Calculated properties

| Formula | Symmetry | Functional | Remark | Alloy formation enthalpy from the P3121 parent compounds CdSe and MgSe [meV per atom] |
|---|---|---|---|---|
| CdMg2Se3 | C2/m | r2SCAN | doubtful: a label or description may not fit the structure that was computed | 21.05 |